[a mean-field microkinetic model on optB88-vdW//rev-vdW-DF2 (worse than guessing on published processes)] thermal ALD of iridium films on Ir(111) from [Ir(acac)3] with consecutive O₂ and H₂ exposures, doses: 10 Pa for 2 s then 100 Pa for 10 s then 100 Pa for 10 s, with 5 s purges, acac: acetylacetonate (remark: this model missed its lab check; the model has no sink for the precursor's carbon, so any that stays limits growth; self-limited growth): net growth per cycle of iridium at a deposition temperature of 200 °C = 0.61 atoms/nm², net growth per cycle of iridium at a deposition temperature of 300 °C = 0.74 atoms/nm²